First-principles data

Compound & System & Functional & Remark & Result \\
\hline
H-occupied O vacancy in amorphous Ga-Zn oxide with Ga:Zn = 5:1 & mean over 17 sites with 3 Ga around the site, Fermi level at the conduction band minimum, against ½O2 and ½H2 & HSE06 & a learned potential made the glass; not checked against measurements; at some sites another trap is over 1 eV lower & E^f (q = -1) 4.27 eV \\
Zr substituting for Al near the a-ZrO$_2$/a-Al$_2$O$_3$ interface & 2.0 Å into the amorphous Al2O3 from interface 1, at a site bonded to 5 O, Fermi level at the VBM of amorphous ZrO2, against hcp Zr and fcc Al & HSE06 & one site in one model; a hybrid's energy for a metal is a doubtful reference; not checked against measurements & defect formation energy E$_f$ for q = +1 -4.26 eV \\
interstitial O near the interface of amorphous HfO2 on amorphous InGaZnO4 & 0.0 Å into the amorphous HfO2 from interface 1, bonded to 2 O at charge +2, bonded to 1 Ga + 1 Hf + 1 Zn at charge -2, Fermi level at the VBM of amorphous InGaZnO4, against O2 molecules & r2SCAN & one site in one model; not checked against measurements & defect formation energy E$_f$ for q = +1 0.07 eV \\
SiH3SiHSiH3 adsorbed on Si-terminated MnP-type RhSi(011) (axes b < a < c) precovered with 4.4 CH2CHCH2 per nm² & slab area 1.58 × 10⁻¹⁴ cm² per cell & optB88-vdW//rev-vdW-DF2 & the same calculation in rev-vdW-DF2 missed its lab check on clean surfaces; the layer rearranges into a higher form than its reference, and a lower one may exist; a pose with a barely broken bond is lower; an adsorbed state may be short-lived & formation energy referenced to gas-phase SiH$_4$ and H$_2$ 0.21 eV \\
Ta(NH2)Cp(CO)2 adsorbed on N-terminated ε-TaN(10-11) & - & rev-vdW-DF2 & this method missed its lab check & E$_{form}$ (ref. Ta(s), CH$_4$(g), H$_2$O(g), NH$_3$(g), H$_2$(g)) 3.69 eV \\
interstitial O atom in the vicinity of the a-HfO$_2$/a-SiO$_2$ interface & host a-HfO$_2$, depth from interface 2: 3.4 Å, bonded neighbors: 2 O at q = +2, 4 Hf at q = -2, Fermi level: VBM of a-HfO$_2$, reservoir: O$_2$ molecules & HISS & one site in one model; not checked against measurements & defect formation energy E$_f$ for q = 0 0.87 eV; defect formation energy E$_f$ for q = -1 4.13 eV \\
oxygen vacancy (V_O) in amorphous indium tungsten zinc oxide with In:W:Zn = 3:1:2 & 5-site average, 2 In + 2 Zn around O, E$_F$ = E$_{CBM}$, chemical potential from ½O$_2$ & HSE06 & a learned potential made the glass; not checked against measurements; single trapped electrons weren't searched, and may be lower in hybrids; some of its traps are shallow in r2SCAN, and may ionise in a larger cell; at some sites another trap is over 1 eV lower & E^f (q = 0) 3.32 eV \\
CH$_2$NC on η2-CuAl(001) with mixed Al/Cu termination (cell axes ordered b < c < a) & - & optB88-vdW//rev-vdW-DF2 & the same calculation in rev-vdW-DF2 missed its lab check & formation energy taking CH$_4$(g), NH$_3$(g) and H$_2$(g) as reference states 3.00 eV \\
Al(C2H5)2Cp adsorbed on Al-terminated Ni2Al3(10-11) & - & RPBE//rev-vdW-DF2 & the same calculation in rev-vdW-DF2 missed its lab check; an adsorbate's ring lies on the surface, and has nearly left its metal; some starts fell apart, so it may be short-lived & formation energy (against Al(C2H5)2Cp(g)) -0.53 eV; formation energy relative to Al(s), CH$_4$(g) and H$_2$(g) 9.21 eV \\
near-interfacial arsenic vacancy in the Al$_2$O$_3$/In$_{0.5}$Ga$_{0.5}$As(110) system & 5.0 Å into the In0.5Ga0.5As from interface 1, the upper (110) face of In0.5Ga0.5As against Al2O3, at a site bonded to 2 Ga + 2 In, Fermi level at the VBM of In0.5Ga0.5As, against grey As & HISS & one site in one model; not checked against measurements & defect formation energy E$_f$ for q = 0 3.46 eV \\
interstitial H atom in the vicinity of the a-La$_2$O$_3$/a-SiO$_2$ interface & 3.0 Å into amorphous La$_2$O$_3$ from interface 2, bonded to 1 La + 1 O at charge +1 and to 3 La at charge -1, E$_F$ at the VBM of amorphous La$_2$O$_3$, vs H$_2$ molecules & r2SCAN & one site in one model; the H stays a proton, with its electrons on the stack's own atoms; not converged with the cell's size; not checked against measurements & defect formation energy E$_f$ for q = 0 1.52 eV \\
near-interface V_Ga at Al$_2$O$_3$/Ga-terminated GaAs(001) & 0.1 Å into the GaAs from interface 1, the upper cation-terminated (001) face of GaAs against Al2O3, at a site bonded to 2 As + 3 O, Fermi level at the VBM of GaAs, against α-Ga & r2SCAN & one site in one model; includes a wider rearrangement of the stack; the defect moves or rebonds away from this site; not converged with the cell's size; not checked against measurements & defect formation energy E$_f$ for q = +1 2.96 eV \\